DFT results

We ran harmonic transition-state theory on rev-vdW-DF2 on the reaction WH2Cp2* + H* → WHCp2* + H2* on W(110) (remark: this method missed its lab check on barriers; the barrier may be far too high, as the path may not begin at the reactant's lowest pose) and found that its log₁₀(k1/s⁻¹), forward step, per site with θ = 1 for each adsorbed reactant, T = 200 °C is -43.6, its log₁₀(k1/s⁻¹), forward step, per site with θ = 1 for each adsorbed reactant, T = 300 °C is -33.3, its log₁₀(k1/s⁻¹), forward step, per site with θ = 1 for each adsorbed reactant, T = 400 °C is -26.0 and its log10 of the backward rate constant in site⁻¹ s⁻¹ at 300 °C and unit coverages is -27.0.
We ran harmonic transition-state theory on optB88-vdW//rev-vdW-DF2 on the reaction CH3C(CH2)C(CH3)CHO* + O* → CH3C(CH)C(CH3)CHO* + OH* on Ru(10-15) (remark: the same calculation in rev-vdW-DF2 missed its lab check on barriers) and found that its log₁₀(k1/s⁻¹), forward step, per site with θ = 1 for each adsorbed reactant, T = 200 °C is -6.9, its log₁₀(k1/s⁻¹), forward step, per site with θ = 1 for each adsorbed reactant, T = 300 °C is -3.4, its log₁₀(k1/s⁻¹), forward step, per site with θ = 1 for each adsorbed reactant, T = 400 °C is -0.9 and its log10 of the backward rate constant in site⁻¹ s⁻¹ at 300 °C and unit coverages is 3.1.
When *RuO3 → *RuO2 + *O on RuAl(100) (Al-terminated) is calculated with harmonic transition-state theory on r2SCAN+rVV10//rev-vdW-DF2 (remark: the same calculation in rev-vdW-DF2 missed its lab check on barriers), the log10(kf/s⁻¹) at 200 °C is 9.9, the log10(kf/s⁻¹) at 300 °C is 10.5, the log10(kf/s⁻¹) at 400 °C is 10.9, the log10 of the backward rate constant in site⁻¹ s⁻¹ at 300 °C and unit coverages is 0.3 and the log10 of the reaction probability per incident gas molecule at 300 °C is 0.0.
We ran harmonic transition-state theory on r2SCAN+rVV10//rev-vdW-DF2 on H2* + I* → HI* + H* on the mixed nitrogen–titanium-terminated (100) surface of TiN (remark: the same calculation in rev-vdW-DF2 missed its lab check on barriers; no saddle, and the path may rise further) and found that its log₁₀(k1/s⁻¹), forward step, per site with θ = 1 for each adsorbed reactant, T = 200 °C is -7.7, its log₁₀(k1/s⁻¹), forward step, per site with θ = 1 for each adsorbed reactant, T = 300 °C is -4.2, its log₁₀(k1/s⁻¹), forward step, per site with θ = 1 for each adsorbed reactant, T = 400 °C is -1.8 and its log10 of the backward rate constant in site⁻¹ s⁻¹ at 300 °C and unit coverages is 13.0.
When CHOH(ads) → HCO(ads) + H(ads) on Si-terminated RhSi(011) (MnP type, axes b < a < c) is calculated with harmonic transition-state theory on RPBE//rev-vdW-DF2, the log10(kf/s⁻¹) at 200 °C is 10.2, the log10(kf/s⁻¹) at 300 °C is 10.8, the log10(kf/s⁻¹) at 400 °C is 11.1 and the log10 of the backward rate constant in site⁻¹ s⁻¹ at 300 °C and unit coverages is 7.2.
When the reaction Mo(PhEt)* → Mo* + PhEt* on Mo(111) (PhEt: ethylbenzene) is calculated with harmonic transition-state theory on r2SCAN+rVV10//rev-vdW-DF2 (remark: the same calculation in rev-vdW-DF2 missed its lab check on barriers; no saddle, as the path falls straight to the products), the log10(kf/s⁻¹) at 200 °C is 5.8, the log10(kf/s⁻¹) at 300 °C is 6.8, the log10(kf/s⁻¹) at 400 °C is 7.5 and the log10 of the backward rate constant in site⁻¹ s⁻¹ at 300 °C and unit coverages is 11.0.
When AlI2_ad → AlI_ad + I_ad on Al-terminated γ-TiAl (110) is calculated with harmonic transition-state theory on r2SCAN+rVV10//rev-vdW-DF2 (remark: the same calculation in rev-vdW-DF2 missed its lab check on barriers; the slab's lower magnetic state isn't used), the log10(kf/s⁻¹) at 200 °C is 9.7, the log10(kf/s⁻¹) at 300 °C is 10.2, the log10(kf/s⁻¹) at 400 °C is 10.5 and the log10 of the backward rate constant in site⁻¹ s⁻¹ at 300 °C and unit coverages is 11.7.
We ran harmonic transition-state theory on rev-vdW-DF2 on CH2OH* dissociation into CH2* and OH* on the Si/Ti-terminated Ti5Si3(0001) surface (remark: this method missed its lab check on barriers; the program warned about an electronic state) and found that its log10(kf/s⁻¹) at 200 °C is 12.1, its log10(kf/s⁻¹) at 300 °C is 12.3, its log10(kf/s⁻¹) at 400 °C is 12.4 and its log10 of the backward rate constant in site⁻¹ s⁻¹ at 300 °C and unit coverages is -7.7.
When the CH3CHCH2* → CH3CHCH* + H* step on the Si-terminated PtSi(011) slab (axes b < a < c) is calculated with harmonic transition-state theory on optB88-vdW//rev-vdW-DF2 (remark: the same calculation in rev-vdW-DF2 missed its lab check on barriers), the log10(kf/s⁻¹) at 200 °C is -3.6, the log10(kf/s⁻¹) at 300 °C is -0.7, the log10(kf/s⁻¹) at 400 °C is 1.4, the log10 of the backward rate constant in site⁻¹ s⁻¹ at 300 °C and unit coverages is -1.1 and the log10 of the reaction probability per incident gas molecule at 300 °C is -4.2.
When the surface reaction Ir(CH2CHCH2)3(ads) + H(ads) → Ir(CH2CHCH2)2(ads) + CH3CHCH2(ads) on Ir(111) is calculated with harmonic transition-state theory on optB88-vdW//rev-vdW-DF2 (remark: the same calculation in rev-vdW-DF2 missed its lab check on barriers; only an estimate, as no saddle converged), the log₁₀(k1/s⁻¹), forward step, per site with θ = 1 for each adsorbed reactant, T = 200 °C is 4.3, the log₁₀(k1/s⁻¹), forward step, per site with θ = 1 for each adsorbed reactant, T = 300 °C is 5.9, the log₁₀(k1/s⁻¹), forward step, per site with θ = 1 for each adsorbed reactant, T = 400 °C is 6.9 and the log10 of the backward rate constant in site⁻¹ s⁻¹ at 300 °C and unit coverages is -16.8.
We ran harmonic transition-state theory on r2SCAN+rVV10//rev-vdW-DF2 on the reaction Ti(N(CH3)2)2Cl* → Ti(N(CH3)2)Cl* + N(CH3)2* on Si-terminated C54-TiSi2(111) (remark: the same calculation in rev-vdW-DF2 missed its lab check on barriers) and found that its log10(kf/s⁻¹) at 200 °C is 12.2, its log10(kf/s⁻¹) at 300 °C is 12.4, its log10(kf/s⁻¹) at 400 °C is 12.4 and its log10 of the backward rate constant in site⁻¹ s⁻¹ at 300 °C and unit coverages is 9.7.
We ran harmonic transition-state theory on RPBE//rev-vdW-DF2 on CH3C(CH)OH(ads) → CH2C(CH)OH(ads) + H(ads) on the Pt(111) surface and found that its log10(kf/s⁻¹) at 200 °C is 2.6, its log10(kf/s⁻¹) at 300 °C is 4.4, its log10(kf/s⁻¹) at 400 °C is 5.7 and its log10 of the backward rate constant in site⁻¹ s⁻¹ at 300 °C and unit coverages is 5.2.
We ran harmonic transition-state theory on rev-vdW-DF2 on the CH3N(CH3)CHC(CH3)O* → CH3N(CH)CH3* + CH3CO* step on the Ni-terminated (100) facet of δ-Ni2Si, indexed with b < a < c (remark: this method missed its lab check on barriers) and found that its log10(kf/s⁻¹) at 200 °C is 1.7, its log10(kf/s⁻¹) at 300 °C is 4.0, its log10(kf/s⁻¹) at 400 °C is 5.6 and its log10 of the backward rate constant in site⁻¹ s⁻¹ at 300 °C and unit coverages is 5.5.
We ran harmonic transition-state theory on optB88-vdW//rev-vdW-DF2 on the reaction ring-C6* → chain-C6* on Al-terminated θ-CuAl2(001) (chain-C6: a chain of bare carbon atoms, ring-C6: a ring of bare carbon atoms) (remark: the same calculation in rev-vdW-DF2 missed its lab check on barriers; the surface itself rearranges) and found that its log10(kf/s⁻¹) at 200 °C is 1.5, its log10(kf/s⁻¹) at 300 °C is 3.6 and its log10(kf/s⁻¹) at 400 °C is 5.2.
We ran harmonic transition-state theory on rev-vdW-DF2 on the reaction Mo(C6H6)* → Mo* + C6H6* on Mo/N-terminated β-Mo2N(001) (remark: this method missed its lab check on barriers; DFT didn't follow the whole path) and found that its log10(kf/s⁻¹) at 200 °C is 5.8, its log10(kf/s⁻¹) at 300 °C is 6.8, its log10(kf/s⁻¹) at 400 °C is 7.5 and its log10 of the backward rate constant in site⁻¹ s⁻¹ at 300 °C and unit coverages is 5.6.
We ran harmonic transition-state theory on optB88-vdW//rev-vdW-DF2 on the dissociation of adsorbed CH2NH into adsorbed CHNH and H on the Al/Sc-terminated Al3Sc(111) surface (remark: the same calculation in rev-vdW-DF2 missed its lab check on barriers) and found that its log10(kf/s⁻¹) at 200 °C is 7.0, its log10(kf/s⁻¹) at 300 °C is 8.0, its log10(kf/s⁻¹) at 400 °C is 8.7, its log10 of the backward rate constant in site⁻¹ s⁻¹ at 300 °C and unit coverages is 8.1 and its log10 of the reaction probability per incident gas molecule at 300 °C is 0.0.
When the reaction MoOCl4* + SiH3* → MoOCl3* + SiH3Cl* on Mo/Si-terminated tetragonal MoSi2(110) is calculated with harmonic transition-state theory on rev-vdW-DF2 (remark: this method missed its lab check on barriers; the barrier may be too low, as DFT didn't follow the whole path), the log₁₀(k1/s⁻¹), forward step, per site with θ = 1 for each adsorbed reactant, T = 200 °C is 9.4, the log₁₀(k1/s⁻¹), forward step, per site with θ = 1 for each adsorbed reactant, T = 300 °C is 10.0, the log₁₀(k1/s⁻¹), forward step, per site with θ = 1 for each adsorbed reactant, T = 400 °C is 10.4 and the log10 of the backward rate constant in site⁻¹ s⁻¹ at 300 °C and unit coverages is 4.4.
When PH2(ads) → PH(ads) + H(ads) on the Rh(211) surface is calculated with harmonic transition-state theory on rev-vdW-DF2 (remark: this method missed its lab check on barriers; no saddle, as the path falls straight to the products), the log10(kf/s⁻¹) at 200 °C is 11.8, the log10(kf/s⁻¹) at 300 °C is 11.9, the log10(kf/s⁻¹) at 400 °C is 11.9 and the log10 of the backward rate constant in site⁻¹ s⁻¹ at 300 °C and unit coverages is -0.4.
We ran harmonic transition-state theory on RPBE//rev-vdW-DF2 on H loss from cyclo[C(CH2CH3)CH2CH2CH2CH]* to the surface, giving cyclo[C(CH2CH3)CH2CH2CHCH]* + H*, on Al/Co-terminated CoAl(110) (remark: the reactant is unbound in this method, so this means little) and found that its log10(kf/s⁻¹) at 200 °C is 9.7, its log10(kf/s⁻¹) at 300 °C is 10.3 and its log10(kf/s⁻¹) at 400 °C is 10.7.
We ran harmonic transition-state theory on RPBE//rev-vdW-DF2 on the reaction Sc(CH3NC(CH3)NCH2)(Me-amd)2* → Sc(Me-amd)2* + CH3NC(CH3)NCH2* on Sc/Si-terminated ScSi(010) (axes c < a < b) (Me-amd: N,N'-dimethylacetamidinate) (remark: the program warned about an electronic state) and found that its log10(kf/s⁻¹) at 200 °C is 3.2, its log10(kf/s⁻¹) at 300 °C is 4.6, its log10(kf/s⁻¹) at 400 °C is 5.7 and its log10 of the backward rate constant in site⁻¹ s⁻¹ at 300 °C and unit coverages is -0.3.
When the decomposition of adsorbed Al(acac)(CH3CH(CH2)CH3)2 to adsorbed Al(acac)(CH3CH(CH2)CH3) and adsorbed CH3CH(CH2)CH3 on the Al/Ir-terminated (110) surface of IrAl (acac: acetylacetonate) is calculated with harmonic transition-state theory on optB88-vdW//rev-vdW-DF2 (remark: the same calculation in rev-vdW-DF2 missed its lab check on barriers; DFT didn't follow the whole path), the log10(kf/s⁻¹) at 200 °C is 6.4, the log10(kf/s⁻¹) at 300 °C is 7.3, the log10(kf/s⁻¹) at 400 °C is 8.0, the log10 of the backward rate constant in site⁻¹ s⁻¹ at 300 °C and unit coverages is -0.9 and the log10 of the reaction probability per incident gas molecule at 300 °C is 0.0.
When the CH3CH2CH2* → CH3CHCH2* + H* step on the Si-terminated IrSi(011) slab (axes b < a < c) is calculated with harmonic transition-state theory on rev-vdW-DF2 (remark: this method missed its lab check on barriers), the log10(kf/s⁻¹) at 200 °C is 3.3, the log10(kf/s⁻¹) at 300 °C is 5.0, the log10(kf/s⁻¹) at 400 °C is 6.2 and the log10 of the backward rate constant in site⁻¹ s⁻¹ at 300 °C and unit coverages is 8.2.
We ran harmonic transition-state theory on rev-vdW-DF2 on SiCl2OCH3(a) → CH3O(a) + SiCl2(a) at the Si-terminated NbSi2(10-12) surface (remark: this method missed its lab check on barriers) and found that its log10(kf/s⁻¹) at 200 °C is 7.9, its log10(kf/s⁻¹) at 300 °C is 8.8, its log10(kf/s⁻¹) at 400 °C is 9.5 and its log10 of the backward rate constant in site⁻¹ s⁻¹ at 300 °C and unit coverages is 9.6.
We ran harmonic transition-state theory on optB88-vdW//rev-vdW-DF2 on Al(CH3)2* + TiF4* -> Al(CH3)2F* + TiF3* on Al-terminated Al3Ti (110) (remark: the same calculation in rev-vdW-DF2 missed its lab check on barriers; the saddle has no imaginary mode on a rigid slab) and found that its log₁₀(k1/s⁻¹), forward step, per site with θ = 1 for each adsorbed reactant, T = 200 °C is 6.1, its log₁₀(k1/s⁻¹), forward step, per site with θ = 1 for each adsorbed reactant, T = 300 °C is 7.2, its log₁₀(k1/s⁻¹), forward step, per site with θ = 1 for each adsorbed reactant, T = 400 °C is 8.0 and its log10 of the backward rate constant in site⁻¹ s⁻¹ at 300 °C and unit coverages is 11.0.